{"formula": "AgNbO3", "sg": "No. 161", "xc": "r2SCAN+rVV10", "formation energy [eV/atom]": -2.12}
{"formula": "TlBi", "sg": "P-6m2", "xc": "r2SCAN+rVV10", "formation energy [eV/atom]": 0.09}
{"formula": "CuNi4O5", "sg": "No. 12", "xc": "r2SCAN+U", "formation energy [eV/atom]": -1.14}
{"formula": "Y5Ni2Bi", "sg": "No. 140", "xc": "DFT (r2SCAN)", "formation energy [eV/atom]": -0.48}